When the (1 1 1) surface of monoclinic Li4Sr2CaSi2N6 (C2/m, No. 12) is calculated with r²SCAN, the surface energy is 0.9 J/m2. When the (1 3 0) surface of monoclinic Tl3ScIn2Se6 (C2/m, No. 12) is calculated with r2SCAN+rVV10, the surface energy is 0.5 J/m2. When the (1 1 1) surface of tetragonal FePt2Zn (I4/mmm, No. 139) is calculated with r²SCAN, the surface energy is 1.9 J/m2. When the (01-12) surface of Ag3BiCl6 (R-3) is calculated with r²SCAN, the surface energy is 0.2 J/m2. When the (0 0 1) surface of tetragonal CoPt2 (I4/mmm, No. 139) is calculated with r²SCAN, the surface energy is 1.6 J/m2. When the (0 1 1) surface of orthorhombic Sc5Pt2In4 (Pbam, No. 55) is calculated with r²SCAN, the surface energy is 1.4 J/m2. When the (01-15) surface of rhombohedral Mg2Cu3Ga (R-3m, No. 166) is calculated with r²SCAN, the surface energy is 1.4 J/m2. When the (1 1 1) surface of triclinic La2Tm3Ru2 (P-1, No. 2) is calculated with r²SCAN, the surface energy is 0.9 J/m2. When the (1 1 0) surface of cubic Pd7In (Fm-3m, No. 225) is calculated with LDA, the surface energy is 2.0 J/m2. When the (01-12) surface of rhombohedral Li2Mo3Se4 (R-3, No. 148) is calculated with r²SCAN (remark: may be polar), the surface energy is 0.6 J/m2. We ran r2SCAN+rVV10 on the (10-11) surface of trigonal Na3SeS2 (P321, No. 150) and found that its surface energy is 0.4 J/m2. We ran r2SCAN+rVV10 on the (0001) surface of rhombohedral TiBe3 (R-3m, No. 166) and found that its surface energy is 2.7 J/m2. We ran r2SCAN+rVV10 on the (1 0 1) surface of tetragonal OsInGa2 (P-421m, No. 113) (remark: may be polar) and found that its surface energy is 1.7 J/m2. When the (1 1 0) surface of orthorhombic TlIn16Se7S16 (Pmm2, No. 25) is calculated with r²SCAN (remark: may be polar), the surface energy is 0.4 J/m2. When the (210) surface of CsW2O6 (Fd-3m) is calculated with r²SCAN, the surface energy is 0.6 J/m2. When the (1 0 0) surface of monoclinic CsRuIr2As3 (P21/m, No. 11) is calculated with r²SCAN, the surface energy is 0.2 J/m2.